Crystal, Symmetry, System, Functional, Remark, Result
Sr3NF3, "Pm-3m, No. 221", "(210) face, SrF2 termination above Sr2NF, from the bulk band edges", hybrid DFT (HSE06), -, ionization energy 2.80 eV
alpha-Al2O3, R-3c, C on Al's site next to Zn on Al's site, hybrid DFT (HSE06), C_Al–Zn_Al(-6) has rearranged away from the named sites; the host may rearrange around C_Al–Zn_Al(-6); C_Al–Zn_Al(-6) may not be converged; shallow levels aren't counted, lowest stable charge -6 e
YSc3O6, "Ia-3, No. 206", Cl_O center, hybrid DFT (HSE06), further charges may be stable, emission width at 300 K (hole capture at charge 0) 0.68 eV
GeAsSe, "C2/m, No. 12", "F_Se center, at the allowed chemical potentials that minimize its formation energy", r²SCAN+rVV10 with HSE06 band edges, -, formation energy with Fermi level in mid gap 1.00 eV
Mg3BN3, P4/mmm, "Li on Mg's site, site 2h at 0.5 0.5 0.26, in the growth that favours it most", r²SCAN with HSE06 band edges, further charges may be stable, formation energy with Fermi level at valence band top (charge 0) 0.55 eV; formation energy with Fermi level at valence band top (charge -1) 1.15 eV
ScAl3, P63/mmc, "(10-11) surface, ending in Al over Sc", DFT (r2SCAN), -, work function 4.06 eV
MgZnSe2, R3m, interstitial Se, hybrid DFT (HSE06), -, transition level above valence band (+2/+1) 0.23 eV; transition level below conduction band (+2/+1) 2.54 eV; transition level above valence band (+1/0) 0.47 eV; transition level below conduction band (+1/0) 2.30 eV
Cr0.25Ti0.75B2, "P6/mmm, No. 191", disordered solid solution, DFT (r2SCAN), -, mean nearest neighbour distances (Cr–B) 2.35 Å; mean nearest neighbour distances (Ti–B) 2.36 Å
Ta2W, "I4/mmm, No. 139", "(001) face, Ta termination above W", DFT (r2SCAN), -, surface energy 2.86 J/m2
InAsSe3, Cmc21, "Se vacancy, site 4a at 0 0.08 0.34", r²SCAN+rVV10 with HSE06 band edges, further charges may be stable, transition level above valence band (+2/0) 0.82 eV; transition level below conduction band (+2/0) 0.40 eV; transition level above valence band (0/-2) 0.91 eV; transition level below conduction band (0/-2) 0.31 eV
zinc-blende ZnSe, -, "migration of the Li_Zn–V_Zn pair, triply negative", RPA+ on r²SCAN's orbitals, "The guest and the vacancy have formal charges of one sign, so they may repel, and be kept together only by the definition; this method missed its lab check", migration barrier (in all three dimensions) 1.17 eV
cubic lanthanum aluminate, -, "La vacancy diffusion, ion charge: 3, path: the easiest", HSE06 on a learned potential's paths, -, migration barrier 4.70 eV
Hf2TiS6, "C2/m, No. 12", "(20-1) face, 3 S termination above Hf2Ti", r²SCAN+rVV10, -, surface energy 0.16 J/m2
Ni2Pt3Zn, P4/mmm, "(100) surface, ending in half a plane of Ni2Zn over 3 Pt", DFT (r2SCAN), -, surface energy 2.04 J/m2
ScRh6P4, "P-6, No. 174", "(10-10) face, Rh termination above Rh and P", DFT (r2SCAN), -, work function 4.71 eV
SrEr2S4, "Pnma, No. 62", "(100) face, Sr termination above S, from the bulk band edges", DFT (r2SCAN), 4f levels left out, ionization energy 4.86 eV
calcium scandate, "Cmcm, No. 63", O_i center, r²SCAN with HSE06 band edges, -, unpaired electrons (charge +2) 0.00; unpaired electrons (charge +1) 1; unpaired electrons (charge 0) 0.00; unpaired electrons (charge -2) 0.00
PZT 50/50, "P4mm, No. 99", "V_O center, 1b site (0.5, 0.5, 0.41)", r²SCAN with HSE06 band edges, further charges may be stable, transition level above valence band (+2/+1) 3.01 eV; transition level below conduction band (+2/+1) 0.00 eV; transition level above valence band (+1/0) 3.01 eV; transition level below conduction band (+1/0) 0.00 eV
Ca6Sb2AsP, "P2_1/c, No. 14", "Fe_Ca center, 4e (0.37, 0.05, 0.25)", r²SCAN+rVV10 with HSE06 band edges, -, emission width at 300 K (electron capture at charge +1) 0.30 eV
Y5Rh2O12, "C2/m, No. 12", "(100) face, 2 Y termination above 2 O", DFT (r2SCAN), -, moment within spheres of topmost atoms (Rh) 0.64 μB
Ba4B2ON4, "Cmce, No. 64", "La_Ba center, 8f site at (0, 0.19, 0.31)", r²SCAN with HSE06 band edges, further charges may be stable, unpaired electrons (charge +1) 0.00; unpaired electrons (charge 0) 1
alpha-quartz silica, "P3_221, No. 154", Cu_i-B_Si, DFT (r2SCAN), the host may rearrange around B_Si–Cu_i(-2); the host may rearrange around Cu_i(-1), binding energy (positive if they attract) (B_Si(-1) + Cu_i(-1) → B_Si–Cu_i(-2)) 0.04 eV
lanthanum metaborate, "C2/c, No. 15", -, DFT (r2SCAN), -, formation energy -2.98 eV/atom
tetragonal bismuth oxychloride, -, "Cl_i center, at the allowed chemical potentials that minimize its formation energy", r²SCAN+rVV10 with HSE06 band edges, -, formation energy with Fermi level at valence band top (charge +1) 1.86 eV; formation energy with Fermi level at valence band top (charge 0) 4.01 eV; formation energy with Fermi level at valence band top (charge -1) 5.63 eV